Computed values

Within DFT-LDA, LaRu2Ge2 (space group I4/mmm) is found to have a theoretical band gap of 0.00 eV.

hexagonal CsMgCl3 (space group P63/mmc) (-1.5% biaxial strain in the (0001) plane) was studied in DFT (PBE), where its energy relative to the unstrained cell equals 2.099 meV/atom and its mean in-plane stress, positive in tension equals -0.515 GPa.

NiB (space group P6_3/mmc) ((0001)-plane biaxial strain: +2%) was studied in WC, where its theoretical band gap equals 0.00 eV. When unstrained NiB (Cmcm) is measured, the band gap is 0 eV (metallic, no gap).

InCu7O4 (space group C2/m) (+2.25% biaxial strain in (001), no Poisson relaxation) was studied in PBE+D3(BJ), where its theoretical smallest direct gap equals 0.730 eV.

PtRh2Ni3Al6 (space group Pmm2) ((100)-plane biaxial strain: +4.5%) was studied in r2SCAN meta-GGA, where its density of states within about 0.4 eV of the Fermi level equals 0.382 states/eV per atom.

Cu3Au-type FeAu3 was studied in EAM (force field) (remark: not the ground state), where its volume equals 15.5 Å³/atom.

TlGaSb2 (space group P-4m2) was studied in HSE06 hybrid DFT, where its theoretical band gap equals 0.00 eV.

Within DFT-LDA, ferruccite (NaBF4) is found to have a theoretical smallest direct gap of 8.647 eV.

Within r2SCAN meta-GGA, LaYAlGaO6 (space group R3) (-3% biaxial strain in the (0001) plane) is found to have an electron effective mass of 2.70 m_e.

Cs2Pb2Cl3Br3 (space group P-4m2) ((001)-plane biaxial strain: +1%) was studied in DFT (PBEsol), where its lattice constant a equals 5.806 Å, its lattice constant c equals 11.46 Å, its density equals 4.411 g/cm³, its mean distance to the nearest neighbour equals 3.101 Å, its shortest distance from Cs to its first shell of neighbours equals 3.995 Å and its longest distance from Cs to its first shell of neighbours equals 4.165 Å.

Within PET-MAD-S 1.6 (machine-learned potential), CuPt-ordered In0.5Ga0.5Sb ((0001)-plane biaxial strain: -2.4%) is found to have a lowest optical phonon at the zone centre (negative if imaginary) of 38.69 cm⁻¹.

Within PET-MAD-S 1.6 (machine-learned potential), BaAg2Ga (space group R-3m) ((0001)-plane biaxial strain: +0.5%) is found to have an energy relative to the unstrained cell of 0.540 meV/atom and a mean in-plane stress, positive in tension of 0.670 GPa.

Na2Hg2CTe (space group P-6m2) was studied in MACE-MPA-0 (machine-learned potential), where its lowest optical phonon at the zone centre (negative if imaginary) equals -125.4 cm⁻¹.

Within PET-OMat-S (machine-learned potential), Co3Ni2Si10 (space group C2/m) (-3% uniaxial strain along [100]) is found to have an energy relative to the unstrained cell of 6.637 meV/atom and a uniaxial stress, positive in tension of -5.635 GPa.

A sheet of ScInSe3 was studied in DFT (PBE), where its ionization potential equals 6.38 eV.

Within DFT (PBE), Na3ZnCl5 (space group I4/mcm) (remark: doubtful: it includes the strain energy of another functional's geometry) is found to have a formation energy of -1.54 eV/atom.